Calculated properties

At the G0W0@ωB97X-D3(BJ)//ωB97X-D3(BJ) level, gaseous GeCl2(OH2) (name: aquadichlorogermanium) (remark: not checked against measurements) shows a binding energy of occupied level 10 (counted from the highest, with levels of like energy grouped) of 20.4 eV, a binding energy of occupied level 11 (counted from the highest, with levels of like energy grouped) of 24.1 eV, a binding energy of occupied level 12 (counted from the highest, with levels of like energy grouped) of 24.9 eV and a binding energy of occupied level 13 (counted from the highest, with levels of like energy grouped) of 34.1 eV.
According to G0W0@ωB97X-D3(BJ)//ωB97X-D3(BJ), gaseous B2Cl4 (name: diboron tetrachloride) (remark: not checked against measurements) has a binding energy of occupied level 10 (counted from the highest, with levels of like energy grouped) of 25.8 eV and a binding energy of occupied level 11 (counted from the highest, with levels of like energy grouped) of 26.7 eV.
According to G0W0@ωB97X-D3(BJ)//ωB97X-D3(BJ), gaseous C2F3Cl (name: chlorotrifluoroethylene) (remark: not checked against measurements) has a binding energy of occupied level 10 (counted from the highest, with levels of like energy grouped) of 20.2 eV, a binding energy of occupied level 11 (counted from the highest, with levels of like energy grouped) of 20.6 eV, a binding energy of occupied level 12 (counted from the highest, with levels of like energy grouped) of 22.0 eV, a binding energy of occupied level 13 (counted from the highest, with levels of like energy grouped) of 25.4 eV, a binding energy of occupied level 14 (counted from the highest, with levels of like energy grouped) of 28.0 eV and a binding energy of occupied level 15 (counted from the highest, with levels of like energy grouped) of 39.1 eV.